{"compound": "AsGaIn₄Sb₄", "space_group": "Imm2", "system": "-1.2% biaxial strain in the (001) plane", "method": "HSE", "calculated bandgap [eV]": 0.2}
{"compound": "Fe₂LaMn₂P₄Y", "space_group": "C222", "method": "GGA-PBEsol", "elastic Debye temperature θ_D [K]": 525.2}
{"compound": "Br₅CaClPb₂", "space_group": "Cm", "method": "r²SCAN+rVV10", "calculated density [g/cm^3]": 5.086, "mean nearest-neighbour (NN) spacing [Å]": 2.890, "lattice parameter along the a axis [Å]": 17.08, "b [Å]": 4.355, "c [Å]": 7.809, "cell angle beta (conventional cell) [°]": 91.00}
{"compound": "AgCu₂PS₄", "space_group": "Pmn2₁", "method": "r²SCANh", "calculated bandgap [eV]": 2.3}
{"compound": "GaInSTe", "space_group": "Pm", "system": "+2% biaxial strain in the (001) plane", "method": "LDA", "volume [Å³/atom]": 26}
{"compound": "FeSi-type ruthenium monosilicide", "space_group": "P2₁3", "system": "+3% uniaxial strain along [001]", "method": "rVV10", "total energy per atom referenced to zero strain [meV/atom]": 5.479, "σ (uniaxial, tension positive) [GPa]": 4.170}
{"compound": "PdSnTi", "space_group": "F4̄3m", "system": "on the lattice of HfPdSn", "method": "HSE", "softest optical mode frequency at q = 0 (negative if unstable) [cm⁻¹]": 169.5}
{"compound": "Cl₄KMgRb", "space_group": "I4mm", "method": "LDA", "calculated bandgap [eV]": 4.5}
{"compound": "Ag₃Al₄Cu", "space_group": "P4/mmm", "method": "MS-B86bl", "mean density of states in a window of roughly ±0.2 eV centred on E_F [states/eV per atom]": 0.349}
{"compound": "InSb₂ScSe₂Te₄", "space_group": "Pm", "method": "HSE06+D3(BJ)", "remark": "doubtful: it includes the strain energy of another functional's geometry", "E_f [eV/atom]": -0.6}
{"compound": "BeHgMgS₃", "space_group": "Imm2", "system": "-1.5% biaxial strain in the (001) plane", "method": "PET-OMAD-S (machine-learned potential)", "remark": "without LO-TO splitting", "ω_max(Γ) [cm⁻¹]": 544}
{"compound": "rutile SnO2", "space_group": "P42/mnm", "system": "+0.75% biaxial strain in the (100) plane", "method": "PET-MAD-S 1.6 (machine-learned potential)", "total energy per atom referenced to zero strain [meV/atom]": 1.306, "mean in-plane stress σ_∥ (positive = tensile) [GPa]": 2.226}